Computed values

r2SCAN+rVV10 run on magnesium-doped wurtzite ZnO (75% of cation sites), zero stress, one Mg36Zn12O48 special quasirandom structure (SQS), single-domain (remark: not checked against measurements) finished: piezoelectric coefficient e33 = 1.74 C/m2, piezoelectric coefficient e31 = -0.69 C/m2, piezoelectric coefficient e15 = -0.42 C/m2, e31,eff of a substrate-clamped thin film = -1.86 C/m2
r2SCAN+rVV10 run on amorphous phase of Si2N2O, reaction Si-N + NH3 → Si-NH2 + H-N of one molecule with one Si-N bond, prior to adsorption, one representative bond of length 1.75 Å between the Si to be attacked (bound to 4 N) and the leaving N (bound to 3 Si, at 90° and 151° to the bond) (remark: a learned potential made the glass) finished: partial charge of the attacked silicon from Bader analysis = 3.11 e, Bader charge on the leaving N atom = -2.29 e
r2SCAN meta-GGA run on InGaZnO4 [P2/m], Au on Ga's site, Ga and Zn ordered in rows, charge 0, atom: O with 2 Zn at 1.91 Å and 1 Ga at 1.92 Å, 2.5 Å from the defect finished: O Bader charge q (ground state) = -1.25 e, Δq_Bader(O) relative to the pristine bulk = 0.05 e
r2SCAN meta-GGA run on Cl_Ni at the Σ3 (111)[1-10] STGB in CsCl-type NiAl, solute coverage of one atom per 0.57 nm² (remark: not checked against measurements) finished: Δ(2γ_int) per solute atom in the Rice-Wang model, solute at its most stable site on either fracture surface (negative = embrittling) = -4.63 eV, segregation-induced change in ideal work of fracture per unit area, solute at its most stable site on either fracture surface = -1.31 J/m², surface segregation energy from a substitutional site in bulk NiAl, solute at its most stable site on either fracture surface (negative if bound) = -6.33 eV
PBE0-D3(BJ) run on gas-phase reaction Cu(acac)(PF3) → Cu(acac) + PF3, acac: acetylacetonato (remark: this method missed its lab check) finished: BDE at 298 K = 141.9 kJ/mol, reaction entropy at 298 K and 1 bar = 148 J/(mol K)
HSE06 on r2SCAN geometries run on amorphous In-Ga-Zn-O (In:Ga:Zn = 1:3:2), O atom (bonded to 1 In, 2 Ga and 1 Zn; 2.45 Å from the defect) at interstitial H (charge +1; as a hydroxyl; nearest metals Zn at 2.4 Å, Zn at 2.5 Å, In at 2.6 Å, Ga at 2.6 Å and In at 2.7 Å) (remark: such values missed their lab check; a learned potential made the glass) finished: electric quadrupole coupling constant C_Q of the O-17 nucleus = -1.29 MHz
ωB97X-D3(BJ) run on gaseous GeF(OH)3⁻, doublet, anion of: fluorotrihydroxygermane finished: Hirshfeld charge of the germanium atom = 0.29 e, Hirshfeld charge of the fluorine atom = -0.40 e, lowest Hirshfeld charge on a single hydroxo ligand = -0.30 e, highest charge on one hydroxyl ligand from Hirshfeld population analysis = -0.28 e, Hirshfeld spin population on the Ge atom = 0.61, Hirshfeld spin population on the F atom = 0.12
r2SCAN with HSE06 band edges run on zinc blende GaAs [F-43m], chlorine substituting for arsenic, chemical potentials referenced to the elemental phases (remark: not checked against measurements) finished: formation energy (E_F = E_g/2) = 0.85 eV, thermodynamically stable charge state at E_F = E_VBM + E_g/2 = 2 e
ωB97M-V//ωB97X-D3(BJ) run on the gas-phase dissociation RuCl2(NH2)⁺ → RuCl2 + NH2⁺ (remark: not checked against measurements) finished: dissociation energy at 0 K = 4.53 eV
scalar-relativistic r2SCAN run on two-atom system of uncharged Cr and Pd in free space, most stable electronic state found within the spin-unrestricted approach (remark: spin-contaminated, so the true ground state's may differ) finished: net unpaired electron count at an internuclear distance of 1.1 Å = 2, net unpaired electron count at an internuclear distance of 2 Å = 4, net unpaired electron count at an internuclear distance of 2.2 Å = 4
ωB97M-V/SMD//B3LYP-D4 run on first transition state in the aqueous cleavage of the Ge-N bond of Ge(OH)3-NHGeH3 (a cluster model of germanium oxynitride) by HF, 3 further explicit waters, etchant at 1 mol/L, associative path; at this point: Ge-F forms finished: Ge-N WBO (bond to leaving group) = 0.62, IAO net charge q(Ge) of the central atom = 1.74 e, partial charge on the leaving nitrogen from intrinsic atomic orbital analysis = -0.87 e, Ge-F Wiberg bond order (forming bond) = 0.12
rev-vdW-DF2 run on stack of MoSe2, WSe2 and WSe2 (bottom to top) in AbA BaB CbC stacking, stacking sequence read from the bottom up, capital letters denote anions, lattice-matched by strain (remark: not checked against measurements) finished: vacuum-aligned VBM (upper-side vacuum) = -5.109 eV, CBM energy referenced to the top-surface vacuum level = -4.039 eV